HSE06 gives RbTaMoO6 (Ima2) a computed minimum direct band gap of 4.21 eV. HSE06 gives HfScCsO$_4$ (I$\bar{4}$) a computed minimum direct band gap of 5.41 eV. r²SCANh gives ordered SiSe$_{0.5}$S$_{1.5}$ (P2$_1$) a computed minimum direct band gap of 4.17 eV, a theoretical density of 2.51 g/cm3 and an energy relative to competing phases of 5 meV atom⁻¹. r2SCAN gives BePO$_2$F$_3$ (Ima2) a computed minimum direct band gap of 7.46 eV. HSE06 predicts that Al$_3$O$_4$F (P$\bar{1}$) has a computed minimum direct band gap of 8.26 eV. HSE06 predicts that Na$_3$TeO$_3$F$_3$ (R3) has a computed minimum direct band gap of 4.63 eV. HSE06 predicts that Mg$_3$SbAs (P3m1) has a computed minimum direct band gap of 1.14 eV. HSE06 predicts that fergusonite NbLuO$_4$ has a computed minimum direct band gap of 5.41 eV, a theoretical density of 7.73 g/cm3 and an energy relative to competing phases of -91 meV atom⁻¹. HSE06 predicts that ScLiSiO$_4$ (Pnma) has a computed minimum direct band gap of 6.65 eV. r²SCANh gives AlCdLa$_3$S$_7$ (P6$_3$) a computed minimum direct band gap of 3.47 eV, a theoretical density of 4.60 g/cm3 and an energy relative to competing phases of 11 meV atom⁻¹. HSE06 predicts that La$_2$GeI$_2$ (P$\bar{3}$m1) has a computed minimum direct band gap of 0.71 eV. r2SCAN predicts that RaSi$_7$P$_{10}$ (P1) (spin-paired calculation) has a computed minimum direct band gap of 1.17 eV.